Simulation summary

Within HSE06, ordered Hg0.75Mg0.25Se (R3m, no. 160) is found to have a theoretical lowest direct band-gap energy E_dir of 0.381 eV and a reciprocal of the direction-averaged inverse hole effective mass of 0.110 m_e.
Rb2CrBr4 (I4/mmm) was studied in HISS, where its total magnetic moment per atom equals 0.57 Bohr magnetons per atom.